| Formula | System | Method | Remark | Result |
|---|---|---|---|---|
| a-InGaO (In:Ga = 3:1) | In atom (neighbours O at 2.16, 2.18, 2.21, 2.29, 2.39 and 2.60 Å; H at 1.84 Å; nearest metal In at 3.28 Å; 1.84 Å from the defect) at interstitial H (charge -1; as H on metal; nearest metals In at 1.8 Å, In at 2.1 Å, In at 2.3 Å, In at 2.8 Å and In at 3.5 Å) | r²SCAN | not checked against measurements; a learned potential made the glass; usually not the lowest form at this charge; without the cell's charged background, about 0.2 eV higher per unit of positive charge; with the core hole its sign may differ | initial-state chemical shift of the In 1s binding energy from its mean in the defect-free film 0.17 eV; change in the atom's initial-state In 1s binding energy on introducing the defect -0.22 eV |
| amorphous oxide with a metal composition of In:Ga:Zn = 2:1:3 | In atom (bonded to 5 O; to 6 O without the defect; 2.48 Å from the defect) at an O vacancy holding two H (charge 0; as two H on metals; the missing O was bonded to 3 In and 1 Zn; nearest metals In at 2.0 Å, Zn at 2.3 Å, In at 2.5 Å, In at 2.5 Å and Zn at 2.6 Å) | r²SCAN | not checked against measurements; a learned potential made the glass; with the core hole its sign may differ | initial-state chemical shift of the In 1s binding energy from its mean in the defect-free film -0.13 eV; change in the atom's initial-state In 1s binding energy on introducing the defect 0.28 eV |
| amorphous oxide with a metal composition of In:Ga:Zn = 1:3:6 | In atom (neighbours O at 2.05, 2.07, 2.14, 2.24, 2.33 and 2.60 Å; nearest metal Zn at 2.98 Å), no defects, quench #5 | r²SCAN | not checked against measurements; a learned potential made the glass | initial-state chemical shift of the In 1s binding energy from its mean in the defect-free film 0.45 eV |
| amorphous In-Ga oxide (In:Ga = 2:1) | In atom (bonded to 5 O; 3.34 Å from the defect) at interstitial H (charge -1; as H on metal; nearest metals Ga at 1.7 Å, In at 2.2 Å, In at 2.8 Å, Ga at 2.9 Å and Ga at 3.1 Å) | r²SCAN | not checked against measurements; a learned potential made the glass; the structure isn't a minimum in HSE06; usually not the lowest form at this charge; without the cell's charged background, about 0.2 eV higher per unit of positive charge; with the core hole its sign may differ | initial-state chemical shift of the In 1s binding energy from its mean in the defect-free film 0.17 eV; change in the atom's initial-state In 1s binding energy on introducing the defect 0.11 eV |